At the HSE level, Ni on Si's site in 3C-SiC (F-43m) (in its lowest form at each charge) (remark: not checked against measurements) shows a change in formation energy at a hydrostatic volume change of -1.5% (charge 0) of 39 meV, a change in formation energy at a hydrostatic volume change of +1.5% (charge 0) of -40 meV, a change in formation energy at -2% biaxial strain in the (001) plane in the most favourable orientation (charge 0) of -46 meV, a change in formation energy at +2% biaxial strain in the (001) plane in the most favourable orientation (charge 0) of -222 meV and a change in formation energy at +1% strain under uniaxial stress along [110] in the most favourable orientation (charge 0) of -50 meV.